Computed values

tetragonal Al2BiTe4 in #87 was studied in r2SCAN+rVV10 shifted to the HSE06 gap, where its computed absorption edge offset above E_g equals 0.21 eV, its threshold energy for direct absorption of 10 per micrometer equals 2.65 eV, its linear absorption coefficient (direct transitions, 589 nm) equals 4.0 per μm and its ideal solar cell efficiency for a 0.5 μm thick absorber with direct absorption only equals 26.9 %.

Within r2SCAN shifted to the HSE06 gap, tetragonal Ca8H2OSb4 in #139 is found to have a computed absorption edge offset above E_g of 0.46 eV, a threshold energy for direct absorption of 10 per micrometer of 2.47 eV, a linear absorption coefficient (direct transitions, 589 nm) of 4.7 per μm and an ideal solar cell efficiency for a 0.5 μm thick absorber with direct absorption only of 18.8 %.

orthorhombic CaCuScSeTe2 in #63 was studied in r2SCAN shifted to the HSE06 gap, where its computed absorption edge offset above E_g equals 0.41 eV, its threshold energy for direct absorption of 10 per micrometer equals 2.31 eV, its linear absorption coefficient (direct transitions, 589 nm) equals 6.4 per μm and its ideal solar cell efficiency for a 0.5 μm thick absorber with direct absorption only equals 21.3 %.

Within r2SCAN shifted to the HSE06 gap, monoclinic BiGaRh2S6 in #11 is found to have a computed absorption edge offset above E_g of 0.36 eV, a threshold energy for direct absorption of 10 per micrometer of 2.20 eV, a linear absorption coefficient (direct transitions, 589 nm) of 5.4 per μm and an ideal solar cell efficiency for a 0.5 μm thick absorber with direct absorption only of 17.9 %.